Simulation summary

We ran r2SCAN+rVV10 on C6H7ClO4S (P212121) and found that its electrons per atom (filled shells, C 2p) is 2.8, its band centre from the valence band top (filled shells, C 2p) is -4.94 eV, its electrons per atom (filled shells, H 1s) is 0.7, its band centre from the valence band top (filled shells, H 1s) is -5.09 eV, its electrons per atom (filled shells, O 2p) is 4.6 and its band centre from the valence band top (filled shells, O 2p) is -4.22 eV.
We ran r2SCAN+rVV10 on triclinic InN3H9Cl3 (P-1, no. 2) and found that its hole mass (at 7° from [01−1]) is 2.8 m_e, its hole mass (at 15° from [1−1−1]) is 8.4 m_e and its hole mass (at 12° from a) is 35 m_e.
We ran r2SCAN meta-GGA on triclinic Nb3Sc11O24 (P1, no. 1) and found that its shear modulus is 81.3 GPa, its Young's modulus is 212 GPa, its Poisson ratio is 0.31, its density is 4.45 g/cm³, its hydrostatic bulk modulus is 182 GPa and its universal anisotropy index is 0.65.
When tetragonal ZrS2 (zirconium disulphide) (I4/m, no. 87) is calculated with r2SCAN+rVV10, the volume is 27 Å³ per atom.
When rhombohedral SnY2Se (R-3m, no. 166) is calculated with HSE06 hybrid DFT, the computed band gap with spin-orbit coupling is 0.00 eV.
When trigonal PuAlSrO6 (P-31c, no. 163) is calculated with r2SCAN meta-GGA, the effective density of valence states at 300 K is 6.7e+19 per cm³, the distance to the next valence band of its spin is 0.14 eV and the distance to the valence top of the other spin is 0.12 eV.
We ran r2SCAN+U on FrNiVF6 (Imma) and found that its distance to the next valence band of its spin is 0.01 eV.
When trigonal RuNb2 (P-3m1, no. 164) is calculated with r2SCAN meta-GGA, the mean Bader charge (Nb) is 0.67 e and the mean Bader charge (Ru) is -1.33 e.
When ilmenite-type MnNiO3 (R-3, no. 148) is calculated with r2SCAN+U, the mean Bader basin volume (Ni) is 8.6 Å³, the mean Bader basin volume (Mn) is 6.6 Å³ and the mean Bader basin volume (O) is 10.7 Å³.
When triclinic C16H26Cl2N2O16 (P-1, no. 2) is calculated with r2SCAN+rVV10, the energy above hull is 465 meV/atom, the cohesive energy is 4.27 eV/atom and the density is 1.74 g/cm³.
We ran r2SCAN+U shifted to the HSE06 gap on NbVO4 (Cmm2) and found that its refractive index at long wavelengths is 2.38, its electronic permittivity is 5.67, its refractive index at 589 nm is 2.55, its birefringence at long wavelengths is 0.309, its birefringence at 589 nm is 0.411 and its onset of direct absorption at 1 per μm is 2.66 eV.
When cubic ZnIrRuGe (F-43m, no. 216) is calculated with r2SCAN meta-GGA, the plasma frequency is 6.58 eV, the rms Fermi velocity is 9.30 ×10⁵ m/s and the resistivity times mean free path is 10.8 ×10⁻¹⁶ Ω m².